Formula  Symmetry  Theory  Result
Y2CoRh  P4/mmm  DFT (r2SCAN)  saturation magnetisation μ_0M_s 0.052 T; spin polarization at EF 9 %
MgNi3In2  P6/mmm  DFT (r2SCAN)  Fermi-level DOS projected onto Ni 3d orbitals (per eV per Ni atom) 0.46; Fermi-level DOS projected onto In 5s orbitals (per eV per In atom) 0.037; Fermi-level DOS projected onto In 5p orbitals (per eV per In atom) 0.42
Zr2NiPdAg2In2  P-4m2  DFT (r2SCAN)  average interband contribution to Im(ε) in the 800–2500 nm range 28
La2CoNi  R3m  r2SCAN+rVV10  net magnetization 0.0 Bohr magnetons per atom